Calculated properties

Task: estimate the r2SCAN meta-GGA result for ordered PbHgSe₁.₅Te₀.₅ in R3m.
Answer: hole mass (harmonic mean over directions) 0.522 m_e

Task: estimate the DFT-LDA result for AlPSiS in P3m1.
Answer: hole mass (harmonic mean over directions) 0.461 m_e, shear modulus (Hill average) 20.91 GPa, Young's modulus (Hill average) 52.32 GPa, elastic constant C11 140.9 GPa and elastic constant C12 31.92 GPa